First-principles data

SiH₃Cl(ads) → SiH₂Cl(ads) + H(ads) on NbSi₂(101̄2) (Si termination, I precoverage 5.2 nm⁻²), slab cell with a surface area of 1.53 nm²
functional: optB88-vdW//rev-vdW-DF2
remark: not checked against measurements
reaction energy at infinite separation of the adsorbed species: -0.42 eV

amorphous In-Zn oxide (In:Zn = 2:1), O atom (neighbours Zn at 1.97 Å (which has 4 O), Zn at 2.00 Å (4 O), In at 2.16 Å (6 O), In at 2.41 Å (5 O)), defect-free, quenched sample 5, 1 eV broadening, energy scale calibrated to ZnO's measured peak
functional: r2SCAN with a full core hole
remark: such values missed their lab check; a learned potential made the glass
E_onset (O K-edge, σ = 0.25 Mb): 531.53 eV
O K-edge XAS centroid (528–548 eV): 538.25 eV
position of the 1st of 3 absorption peaks at the O K edge: 533.6 eV
absorption peak position E_peak at the O K edge (peak 2 of 3): 536.8 eV
position of the 3rd of 3 oxygen K-edge X-ray absorption peaks: 544.9 eV